Simulation summary

Task: estimate the TASK result for Al4AsSb3 [Pmm2].
Answer: electron effective mass 0.28 m_e

Task: estimate the r2SCAN+D3(BJ)-ATM result for Rb2NaInI4 [P2/m].
Answer: electron effective mass 0.55 m_e

Q: What does HISS give for SnIn2S5 [P1]?
A: The electron effective mass is 0.31 m_e.

Task: estimate the optPBE-vdW result for Mg4STe3 [R3m].
Answer: electron effective mass 0.23 m_e

Task: estimate the AK13 result for BeMg3S2Te2 [R3m] (remark: doubtful).
Answer: electron effective mass 0.37 m_e

Task: estimate the r2SCAN+D3(BJ)-ATM result for V2Na2MgBaO8 [P-3] (remark: doubtful).
Answer: electron effective mass 4.80 m_e

Task: estimate the DFT-HSE06 result for AgYGe2S4 [P2/m] (remark: doubtful).
Answer: electron effective mass 0.33 m_e

Q: What does DFT-PBEsol give for Y2CaGeO6 [R-3]?
A: The electron effective mass is 0.48 m_e.

Q: What does WC give for SrBaCs2F6 [Fm-3m]?
A: The electron effective mass is 0.47 m_e.

Q: What does DFT-PBEsol give for InRbF2Cl2 [P4/mmm]?
A: The electron effective mass is 0.37 m_e.

Q: What does AM05 give for Al2Si2O7 [C2/m]?
A: The electron effective mass is 0.41 m_e.

Q: What does TASK give for ZnCN2 [R-3m]?
A: The electron effective mass is 0.68 m_e.

Task: estimate the TASK result for LuBaO6Br [P312].
Answer: electron effective mass 1.05 m_e

Task: estimate the HISS result for Hg2ZnCdSeTe3 [Cm].
Answer: electron effective mass 0.07 m_e

Q: What does DFT-PBEsol give for ZnRbSb [P63/mmc]?
A: The electron effective mass is 0.05 m_e.

Task: estimate the mTASK result for VIrGe [F-43m].
Answer: electron effective mass 0.46 m_e

Task: estimate the DFT-r2SCAN result for Ga4PAsSb2 [Amm2].
Answer: electron effective mass 0.05 m_e

Q: What does r2SCAN+rVV10 give for ThSe2Cl2 [C2/m]?
A: The electron effective mass is 0.45 m_e.

Q: What does DFT-r2SCAN give for KIF6 [R-3]?
A: The electron effective mass is 2.60 m_e.

Q: What does DFT-r2SCAN give for Ba2As2O7 [Imma]?
A: The electron effective mass is 0.33 m_e.

Q: What does DFT-r2SCAN give for Y2TeSeH2 [P-6m2]?
A: The electron effective mass is 0.25 m_e.

Q: What does DFT (LDA) give for TlIrZrMg [F-43m]?
A: The electron effective mass is 1.06 m_e.

Task: estimate the DFT-PBEsol result for BiAgBaS3 [P21/m].
Answer: electron effective mass 0.37 m_e

Task: estimate the r2SCAN+rVV10 result for AlGaSeS [P3m1].
Answer: electron effective mass 0.52 m_e

Q: What does r2SCAN+rVV10 give for CuInGa4Se8 [P-42m]?
A: The electron effective mass is 0.13 m_e.

Task: estimate the OFR2 result for SrSe4 [C2/c].
Answer: electron effective mass 0.28 m_e

Q: What does OFR2 give for TiAg2CaS4 [I-4]?
A: The electron effective mass is 1.05 m_e.

Q: What does DFT-r2SCAN give for Cu2Ga2SSe3 [C2]?
A: The electron effective mass is 0.10 m_e.

Task: estimate the DFT-r2SCAN result for AlGa4P3As2 [Imm2] (remark: doubtful).
Answer: electron effective mass 0.33 m_e

Task: estimate the DFT-PBEsol result for Ti2PbMgO6 [Pmm2] (remark: doubtful).
Answer: electron effective mass 0.91 m_e

Task: estimate the DFT-r2SCAN result for Mo2Y5LaO12 [P1] (remark: doubtful).
Answer: electron effective mass 1.72 m_e

Task: estimate the DFT-PBEsol result for Ag2KCs3Sb2 [Pm] (remark: doubtful).
Answer: electron effective mass 0.43 m_e